First-principles data

Ga4P3As (Pmm2) by GFN1-xTB (tight binding) (remark: without LO-TO splitting) → top optical phonon 332 cm-1
BiSbSe3 (R3m) by PBE+D3 (remark: without LO-TO splitting) → top optical phonon 192 cm-1
rutile TiO2 (P42/mnm), +0.75% biaxial strain in the (001) plane by Buckingham (force field) (remark: without LO-TO splitting) → top optical phonon 848 cm-1; vs measured: unstrained TiO2 (rutile, P42/mnm): highest zone-centre phonon = 826 cm⁻¹ (Raman-active B2g mode)
Cd4HgZnS6 (Cm) by SevenNet-0 (machine-learned potential) (remark: without LO-TO splitting) → top optical phonon 283 cm-1